Calculated properties

Within HSE06, Cs2CuAuCl2Br4 in I4/mmm (-3% uniaxial strain along [100], other dimensions held) is found to have a theoretical Eg (direct) of 1.224 eV, a total energy per atom referenced to zero strain of 2.268 meV per atom and a uniaxial stress σ (positive in tension) of -0.662 GPa.

Within HSE06+D3(BJ), Nb2Re2S5Te3 in P3m1 (+2% biaxial strain in the (0001) plane) is found to have a density of states N(E) averaged over approximately EF ± 0.4 eV of 0.389 states/eV per atom.

Y3Sc2SiTe5 in C2/m (+0.8% biaxial strain in the (010) plane) was studied in HSEsol+SOC, where its theoretical band gap Eg equals 0.00 eV.

Within MN15-L, hexagonal Au3V in P6_3/mmc, #194 is found to have a maximum local spin moment of 2.743 μ_B.